{"formula": "CuZnScSe3", "sg": "Cm", "xc": "MACE-MPA-0 (machine-learned potential)", "remark": "without LO-TO splitting", "highest zone-center phonon frequency [cm⁻¹]": 287}
{"formula": "Al3As2In3Sb4", "sg": "P3m1", "xc": "r2SCAN", "formation energy [eV per atom]": -0.29}
{"formula": "Ir5Ni3", "sg": "I-4m2", "xc": "HSE06", "remark": "doubtful: it includes the strain energy of another functional's geometry", "formation energy [eV per atom]": 0.18}
{"formula": "CdNZr2", "sg": "Cmcm", "xc": "MACE-MPA-0 (machine-learned potential)", "remark": "without LO-TO splitting", "highest zone-center phonon frequency [cm⁻¹]": 463}
{"formula": "Pd5Cu2Sb", "sg": "I4/mmm", "xc": "LDA", "density of states within about 0.2 eV of the Fermi level [states/eV per atom]": 0.453}
{"formula": "ordered Sr0.5Ca0.5Ni2F6", "sg": "C2/m", "case": "+2% (001) biaxial strain", "xc": "r2SCAN", "computed band gap [eV]": 3.28}
{"formula": "ordered Mg0.25Zn0.75S0.75Te0.25", "sg": "P3m1", "case": "sheared by +6.75% between the [0001] and [1-100] axes", "xc": "r2SCAN", "hole mass (harmonic mean over directions) [m_e]": 0.336, "energy relative to the unstrained cell [meV/atom]": 6.379, "shear stress [GPa]": 1.260}
{"formula": "FePtNiSi3", "sg": "Pmm2", "xc": "PET-OMat-S (machine-learned potential)", "volume [Å³ per atom]": 13.9}